Calculated properties

monoclinic Ag2HgGeTe3S [Cm]; HSE06; calculated least direct gap 0.73 eV; density 6.21 g/cm³; energy above competing phases 34 meV/atom
β-chromium arsenate; HSE06; calculated least direct gap 4.38 eV; calculated band gap with spin-orbit coupling 4.29 eV
tetragonal Ag2ZnSiTe4 [I-4]; HSE06; calculated least direct gap 1.56 eV; calculated band gap with spin-orbit coupling 1.34 eV; density 5.65 g/cm³; energy above competing phases -17 meV/atom
BaZn(CO3)2 [R3]; HSE06; calculated least direct gap 5.67 eV; calculated band gap with spin-orbit coupling 5.67 eV
cubic TiGeO4 [F-43m]; HSE06; calculated least direct gap 6.28 eV
Sr2CaI6 [P42/mnm]; HSE06; calculated least direct gap 4.72 eV; calculated band gap with spin-orbit coupling 4.61 eV; density 3.81 g/cm³; energy above competing phases 32 meV/atom
trigonal Li2SnI6 [P-31m]; HSE06; calculated least direct gap 1.53 eV
rhombohedral HgGaSbTe [R3m]; HSE06; calculated least direct gap 0.15 eV; calculated band gap with spin-orbit coupling 0.00 eV; density 6.76 g/cm³; energy above competing phases 11 meV/atom
Al5O6(BO3) [Cmc21]; HSE06; calculated least direct gap 6.82 eV
orthorhombic NaLaTiO4 [Cmc21]; HSE06; calculated least direct gap 3.74 eV; calculated band gap with spin-orbit coupling 3.74 eV; density 5.01 g/cm³; energy above competing phases 76 meV/atom
NaScTiO4 [Pnma]; HSE06; calculated least direct gap 4.25 eV
orthorhombic CuPtPS2 [Cmc21]; HSE06; calculated least direct gap 1.27 eV; calculated band gap with spin-orbit coupling 0.73 eV
double perovskite Ba2MgWO6 [Fm-3m]; HSE06; calculated least direct gap 4.39 eV
CaNb3O6 [Immm]; HSE06; calculated least direct gap 0.50 eV
CaHI [P4/nmm]; HSE06; calculated least direct gap 4.52 eV; calculated band gap with spin-orbit coupling 3.91 eV
trigonal CaCu2S2 [P-3m1]; HSE06; calculated least direct gap 2.38 eV; density 4.40 g/cm³; energy above competing phases -7 meV/atom